Simulation summary

When a Cl atom (bonded to Ta; Cl-Ta 2.25 Å) of intact adsorbed TaCl5 on dimerized Si(100) (2×1) with a monolayer of H, one on each dimer atom (adsorption density 0.85 nm⁻²) is calculated with PBEsol ΔSCF on r2SCAN+rVV10 geometries (remark: not checked against measurements), the E_B(Cl 2p3/2) minus mean E_B of the 5 Cl bonded to Ta in gaseous TaCl5 is -1.47 eV.
When a Cl atom (bonded to Hf of the surface) of reacted SiCl4 (split into Cl3Si (on Hf and O) and Cl (on Hf)) on fluorinated monoclinic HfO2(001), with 7.6 bridging F per nm² (coverage 0.95 per nm²) is calculated with r2SCAN ΔSCF on r2SCAN+rVV10 geometries (remark: not checked against measurements; one of several forms of this termination; the surface is metastable, as it has a lower form; other products may be lower), the Cl 2p3/2 core-level shift (CLS) from the line of Cl bound to Si in gas-phase SiCl4 is -3.06 eV, the initial-state component of the Cl 2p3/2 binding energy shift with respect to Cl bound to Si in gaseous SiCl4 is -1.53 eV and the final-state relaxation contribution to the Cl 2p3/2 chemical shift from chlorine bonded to silicon in the free SiCl4 molecule is -1.53 eV.